Q: What does r2SCAN+rVV10 give for a vacuum-separated Hf0.5Zr0.5O2 (-111) slab containing 5 cation layers and constructed from the monoclinic structure (space group P21/c) (Hf planes alternating with Zr planes, H2O coverage: 1 per 44 Å² cell on each face) (remark: not checked against measurements; sensitive to the arrangement of H)?
A: The out-of-plane distance between metal-ion layers 1 and 2, numbered from the termination with the higher vacuum level is 3.159 angstrom, the out-of-plane distance between metal-ion layers 2 and 3, numbered from the termination with the higher vacuum level is 3.162 angstrom, the out-of-plane distance between metal-ion layers 3 and 4, numbered from the termination with the higher vacuum level is 3.161 angstrom and the out-of-plane distance between metal-ion layers 4 and 5, numbered from the termination with the higher vacuum level is 3.156 angstrom.

Q: What does DFT (r2SCAN) give for a Ga atom (bonded to 4 O; 3.92 Å from the defect) at an O vacancy holding one H (charge -1; as H on metal; the missing O was bonded to 1 In and 2 Zn; nearest metals Zn at 1.9 Å, In at 2.2 Å, Zn at 2.4 Å, Ga at 3.0 Å and Zn at 3.5 Å) in amorphous InGaZnO4 (a-InGaZnO4) (remark: such values missed their lab check; a learned potential made the glass; metals trap two of the electrons, and in HSE06 such forms are almost never as stable as charge +1)?
A: The NQCC C_Q for Ga-71 is 15.8 MHz and the quadrupolar asymmetry parameter ηQ is 0.61.

Q: What does scalar-relativistic r2SCAN give for an isolated pair of neutral Hf and Ta atoms (lowest electronic state found, classical scattering by the repulsive part of the potential, Hf striking Ta at rest, by laboratory energy) (remark: not checked against measurements)?
A: The nuclear stopping cross-section εn at an incident energy of 199 eV is 495 eV Å², the nuclear stopping cross-section εn at an incident energy of 596 eV is 1010 eV Å², the nuclear stopping cross-section εn at an incident energy of 1986 eV is 2060 eV Å² and the nuclear stopping cross-section εn at an incident energy of 5959 eV is 3690 eV Å².

Q: What does LAK ΔSCF on r2SCAN geometries give for an O atom (bonded to 2 Al at 1.80 to 1.82 Å and 1 Ti at 1.91 Å; 2.5 Å from the defect's centre; 1.8 Å into the amorphous Al2O3 from the electrode's outer plane) at an O vacancy (1.9 Å into the amorphous Al2O3 from the electrode's outer plane) in a stack of amorphous Al2O3 sandwiched between TiN(001) electrodes with 5.2 additional O atoms/nm² (remark: atoms' shifts narrowly missed their lab check; one small model of the interface; the stack has a lower, rebuilt form; the shift's zero is unsure by a few tenths of an eV)?
A: The EB(O 1s) − ⟨EB⟩(O 1s in defect-free amorphous Al2O3, 3–5.5 Å from the metal) is -0.19 eV.

Q: What does r2SCAN ΔSCF on r2SCAN+rVV10 geometries give for a C atom (in C3H6O; bonded to 3 H and C; C-C 1.51 Å) of reacted acetone (inserted into a surface Si-O bond) on F-terminated amorphous SiO2 (4.1 F nm⁻²) (0.69 nm⁻² coverage) (remark: not checked against measurements; one small patch, and a learned potential made the glass; the surface is metastable, as it has a lower form; other products may be lower)?
A: The core-level C 1s binding-energy shift (relative to C bonded to 3 H and C in gaseous acetone) is -0.68 eV, the initial-state part of the C 1s shift (relative to C bonded to 3 H and C in gaseous acetone) is 0.18 eV and the final-state (screening) part of the C 1s shift (relative to C bonded to 3 H and C in gaseous acetone) is -0.86 eV.

Task: estimate the DFT (r2SCAN) result for Mn diffusion by exchange with a vacancy in trigonal Ta2N [#162] (at a Ta lattice site with a paired Ta vacancy, rich limits bounded by the pure elements or by spontaneously forming vacancies, no competing compounds included) (remark: this method missed its lab check; diffusion in real samples may be far faster).
Answer: Ta-rich activation energy for diffusion via equilibrium vacancies 5.86 eV and N-rich activation energy for diffusion via equilibrium vacancies 4.32 eV

Q: What does rev-vdW-DF2//r2SCAN+rVV10 give for the reaction 1/2 Cl2(g) → Cl(surface) on Ag(100) slab, initially bare, with Cl surface coverage of 9.0 atoms per square nanometre (1.33 nm² surface cell) (remark: r2SCAN+rVV10 missed its lab check; a rebuilt layer, which a real surface needn't reach)?
A: The average reaction energy from zero to this coverage is -1.45 eV and the interval-averaged reaction energy (coverage from 6.0/nm² to the current coverage) is -0.81 eV.

Task: estimate the LAK on r2SCAN geometries result for an In atom (neighbours O at 2.07, 2.14, 2.24, 2.24, 2.26 and 2.33 Å; nearest metal In at 3.20 Å; 5.22 Å from the defect) at an O vacancy (charge +1; the missing O was bonded to 3 In; nearest metals In at 2.0 Å, In at 2.1 Å, In at 2.5 Å, In at 3.4 Å and In at 3.7 Å) in amorphous In2O3 (a-In2O3) (remark: a learned potential made the glass; this form is never the stable one in HSE06).
Answer: s-orbital spin population in the atom's PAW sphere 0.002 electrons, p-projected spin density integrated over the atomic PAW sphere 0.001 electrons and d contribution to the atomic spin moment inside the PAW sphere 0.001 electrons

Task: estimate the HISS result for a C dangling bond (backed by three Si) near the interface of SiO2 on the polar faces of 4H-SiC (0.8 Å into the 4H-SiC from interface 2, the C face, (000-1), of 4H-SiC against SiO2, total charge -1, reaction: C-H + H in a bond of the channel → bare C + H2) (remark: one path at one site in one model; the bonds that change differ from those named; an end point may not be fully relaxed; the path dips below its end; the same calculation in HSE06 missed its lab check).
Answer: energy of the final state relative to the neutral dangling bond alone, H2 in the gas and an electron at the conduction edge of 4H-SiC -1.36 eV

Task: estimate the HISS result for W on Hf's site in monoclinic HfO2 [P21/c] (net spin 0 μB at charge +2 and 1 μB at charge +1) (remark: such values missed their lab check).
Answer: vertical emission energy for radiative electron capture at charge state +2 2.43 eV and vertical optical ionization energy, electron to the conduction band, initial charge state +1 4.43 eV

Task: estimate the DFT-PBEsol result for a single Ru adatom on Rh(111) under 1.5% of biaxial compression.
Answer: nearest-neighbor Rh distance at the saddle point of the minimum-barrier hop 2.34 angstrom, height above the topmost atom of the clean surface at the saddle point of the lowest-barrier hop 1.88 angstrom, atoms-in-molecules (AIM) charge at the saddle point of the minimum-barrier hop 0.21 e and size of the adatom's Hirshfeld spin moment at the activated state of the easiest hop 1.80 Bohr magnetons

Task: estimate the HISS result for self-trapped holes (a peroxide at charge +2) in amorphous In-Zn oxide (In:Zn = 2:1) (on atoms within a few Å of an O site at the top of the valence band, originally bonded to Zn at 1.91 Å, Zn at 2.13 Å, In at 2.14 Å, In at 2.18 Å) (remark: a learned potential made the glass; not checked against measurements, and a related check on crystals missed; a single hole may be bound too weakly; one site in one model).
Answer: Ec − ε(+1/0) 1.92 eV and ε(+1/0) − Ev 0.87 eV

Task: estimate the harmonic transition-state theory on optB88-vdW//rev-vdW-DF2 result for the reaction CH3NH* → CH3N* + H* on W(110) (remark: the same calculation in rev-vdW-DF2 missed its lab check on barriers).
Answer: lg(k_fwd/s⁻¹) at 200 °C 9.7, lg(k_fwd/s⁻¹) at 300 °C 10.4, lg(k_fwd/s⁻¹) at 400 °C 10.9 and log10(k_rev/s⁻¹) at 300 °C, per site at unit coverages -0.2

Q: What does r2SCAN+rVV10//rev-vdW-DF2 give for Al-terminated θ-CuAl2(001) with an adlayer of C atoms (surface cell area 1.46 nm²) (remark: not checked against measurements; the surface itself rearranges)?
A: The ΔEf per adsorbate at 8.2 nm^-2 vs. CH4(g) and H2(g), mean is 1.94 eV and the ΔEf per adsorbate at 10.9 nm^-2 vs. CH4(g) and H2(g), mean is 2.03 eV.

Task: estimate the DFT (r2SCAN) result for oxygen vacancy in TaN(001)/a-HfO2/TaN(001) stack with 4.8 extra O atoms per nm² (in a-HfO2, 3.8 Å from the outermost atomic plane of the electrode at interface 2, coordinated by 3 Hf, 8.0×10¹³ cm⁻²) (remark: one site in one model; includes a wider rearrangement of the stack; only its sign was checked against measurements).
Answer: change in electron barrier height, ΔΦB,n (positive = higher EWF) -0.22 eV

Q: What does a collision-limit estimate on r2SCAN-D4//PBE0-D3(BJ) give for the gas-phase reaction ZnCl(NHiPr) → ZnCl + NHiPr (remark: not checked against measurements)?
A: The log10 of an upper bound on the high-pressure rate constant in s⁻¹ at 200 °C is -14.2, the log10 of an upper bound on the high-pressure rate constant in s⁻¹ at 300 °C is -8.4 and the log10 of an upper bound on the high-pressure rate constant in s⁻¹ at 400 °C is -4.4.

Q: What does B2GP-PLYP-D3(BJ)//ωB97X-D3(BJ) give for the gas-phase dissociative ionization e⁻ + Al(vinyl)3 → Al(vinyl)2 + C2H3⁺ + 2 e⁻ (remark: not checked against measurements)?
A: The 0 K thermochemical threshold energy is 12.49 eV.

Task: estimate the rev-vdW-DF2 result for the S adatom on freestanding monolayer 2H-WS2 under 4% biaxial tensile strain (remark: not checked against measurements).
Answer: binding energy of the free neutral atom to the sheet (positive if bound) 2.02 eV

Q: What does r2SCAN+rVV10 give for polar orthorhombic (Pca21) HfO2 with Ti on 6.25% of the cation sites ((001) film at -3% biaxial strain, one quasi-random Hf30Ti2O64 cell, uniform polarization reversal through the tetragonal structure) (remark: the tetragonal structure is no minimum here, so the path may pass by others)?
A: The average relative displacement of anions and cations on polarization reversal is 0.623 angstrom and the average dynamical charge per anion along the switching path is -2.06 e.

Q: What does ωB97M-V//ωB97X-D3(BJ) give for the Fe⁺ + OH + 2e⁻ product channel in the electron ionization of gas-phase Fe(OH) (remark: not checked against measurements; a ground state's spin is unsure)?
A: The 0 K thermochemical threshold energy is 11.30 eV.

Q: What does HSE06 on r2SCAN+rVV10 geometries give for Pca2₁ ZrO2 with Y on 6.25% and Nb on 6.25% of the cation sites (0% biaxially strained (001) film, disorder represented by a single Zr28Y2Nb2O64 SQS, concerted polarization flip, polar and spacer layers exchanging roles) (remark: not checked against measurements)?
A: The ferroelectric switching energy barrier is 29.7 meV per formula unit.

Q: What does HSE06 on r2SCAN+rVV10 geometries give for Y-doped wurtzite Al0.67Sc0.33N with Y on 16.7% of cation sites (zero external stress, single Al24Sc16Y8N48 SQS cell, lowest-lying free (unconstrained) switching path found, 48-f.u. cell) (remark: not checked against measurements)?
A: The ferroelectric switching energy barrier is 40.0 meV per formula unit.

Task: estimate the r2SCAN+rVV10 result for 4H-SiC(0001), with one H on each top Si atom, after adsorbing 3.1 HCl per nm² (0.98 nm² cell) (remark: a rebuilt layer, which a real surface needn't reach; on the hexagonally stacked one of this polytype's two terraces).
Answer: mean Bader charge per added chlorine atom bonded to 1 Si -0.78 e and mean Cl-Si bond distance for added Cl coordinated to 1 Si 2.066 angstrom

Q: What does rev-vdW-DF2 give for the decomposition step of surface-bound cyclic C(CHCH)CHCHCHCH to cyclic C(CHC)CHCHCHCH plus adsorbed H on Ru(0001) (remark: this method missed its lab check)?
A: The Ea from the adsorbed reactant is 0.36 eV.

Q: What does PBEsol on r2SCAN+rVV10 geometries give for a shorted capacitor of polar (Pca21) Hf0.5Zr0.5O2 (001) between Si-ended CoSi2(001) electrodes (8 cation planes thick, ordered alloy, fluorite-type CoSi2 strained to fit the film, abrupt single-domain model, polarization counted from cubic fluorite, with 1 O removed for each outermost cation at its top interface, polarized away from the top interface) (remark: not checked against measurements; the electrode is strained by up to 5.1%; includes any change in the interface's reconstruction)?
A: The uncorrected oxygen removal energy at the stoichiometric interface with respect to O2 at 0 K is 3.71 eV per O removed.

Task: estimate the r2SCAN+rVV10 result for single K atom on freestanding pristine monolayer HfS2 in the 1T phase (initial adsorption site, periodic layer of 48 atoms per supercell) (remark: the spin state depends on the k-mesh).
Answer: highest occupied level relative to vacuum on the atom side -3.94 eV and lowest unoccupied level relative to vacuum on the atom side -3.87 eV

Task: estimate the r2SCAN-D4//ωB97X-D3(BJ) result for the gas-phase dissociative electron attachment e⁻ + GaEtCl → GaCl + C2H5⁻ (remark: not checked against measurements).
Answer: 0 K thermochemical threshold energy 1.13 eV

Q: What does DFT (r2SCAN) give for rhombohedral Al2O3 [#167] (corundum crystal structure, unconfined compression parallel to [2-1-10], other σij = 0) (remark: on a coarse k-mesh that may miss the band edges)?
A: The Eg at σ_max(r2SCAN) is 6.62 eV.

Task: estimate the r2SCAN-D4//ωB97X-D3(BJ) result for dissociative ionization of gaseous PO2(OH) by electron impact to give PO2 + OH⁺ + 2 e⁻ (remark: not checked against measurements).
Answer: 0 K thermochemical threshold energy 17.33 eV

Task: estimate the DFT (r2SCAN) result for Al-doped SiGe (F-43m, 3.7×10²⁰ cm⁻³, 1.56% of Ge sites substituted) (chemically ordered alloy, periodic neutral impurities, r2SCAN lattice of the undoped host, spin-orbit coupling neglected) (remark: the same calculation in HSE06 missed its lab check).
Answer: calculated shift in band-gap energy when the undoped host is given as many holes, balanced by a uniform negative background charge 0.008 eV, Drude effective mass of the pure host with as many valence-band holes on a homogeneous negative background 0.299 m0 and unscreened plasma energy of the undoped host at the same hole concentration with a jellium background 1.30 eV

Task: estimate the r2SCAN+rVV10 result for AlMe3 adsorbed on bare NiSi(010), in the setting Pnma, whose b is the shortest axis (coverage 0.89 per nm², intact) (remark: not checked against measurements; the thin slab distorts; counts from the monomer, though the vapour can be largely dimers; the surface is metastable, as it has a lower form; at best metastable, as a reacted form is lower in r2SCAN+rVV10).
Answer: binding energy to the surface (negative if bound) -1.29 eV

Q: What does rev-vdW-DF2 give for Al(EtCp)(CH3)2 adsorbed on Al-terminated RuAl(100) (remark: this method missed its lab check)?
A: The ΔE_ads (negative for stable adsorption) is -1.78 eV and the E_f [reference phases: Al(s), CH4(g), H2(g)] is 6.42 eV.